DFT results

We ran HSE on LiLa2RuO6 [C2/m, No. 12] (remark: not the ground state) and found that its ΔHf is -2.54 eV per atom.
We ran GGA-PBEsol on ordered Cd0.2Hg0.8Te [I-4, No. 82] and found that its compression modulus is 42 GPa.
We ran BEEF-vdW on Ga2Al2P3Sb [C2] (at 6 GPa) and found that its calculated E_gap is 1.18 eV.
When BeMgCd2TeSe3 [Cm, No. 8] is calculated with r²SCAN, the ⟨ε∞⟩ is 6.008 and the zero-frequency electronic refractive index (directional average) is 2.451.
When BaHCl2 [P2/m] is calculated with r²SCAN (remark: doubtful), the electron band mass is 0.66 mₑ.
When W3Nb [Pm-3n, No. 223] is calculated with r²SCAN, the density ρ is 16.03 g/cm³, the avg. NN distance rNN is 2.631 Å, the unit-cell parameter a is 5.111 Å and the average Nb-site bond length (12 nearest neighbors) is 2.857 Å.
We ran r²SCAN on CaPdAg4 [F-43m, No. 216] and found that its room-temperature resistivity is 15.3 μΩ-cm.
We ran r²SCAN on LaY3Rh4 [Cm, No. 8] and found that its cell volume per atom is 21.7 Å³ per atom.
We ran GGA-PBEsol on PbHfO3 [R3m] (at 5 GPa) and found that its lowest zone-centre optic mode frequency (negative when imaginary) is 66.42 cm-1.
We ran HSE on In3GaP3Bi [Cm, No. 8] and found that its cell volume per atom is 26.9 Å³ per atom.
When MnTe [P63/mmc] is calculated with HSE (remark: not the ground state), the net magnetic moment μ is 2.28 μB/atom.
We ran PET-MAD-S 1.6 (machine-learned potential) on Cs2CaMgBi2 [P-4m2, No. 115] and found that its ΔHf is -0.78 eV per atom.
We ran r²SCAN on KHBr2 [I4/mcm, No. 140] (remark: without LO-TO splitting) and found that its maximum zone-center phonon frequency (no LO-TO splitting) is 865 cm-1.
We ran r²SCAN on YAgP [P-6m2, No. 187] and found that its product of resistivity and electron mean free path in the ab plane is 16.49 10⁻¹⁶ Ω m² and its ρ0λ along c is 15.41 10⁻¹⁶ Ω m².
When Au2SiSe3 [Cmc21, No. 36] is calculated with PET-OMAD-S (machine-learned potential), the cell volume per atom is 24.7 Å³ per atom.
When alpha-SnS ((001) in-plane biaxial strain of -1.5%) is calculated with r²SCAN, the lowest zone-centre optic mode frequency (negative when imaginary) is 40.29 cm-1.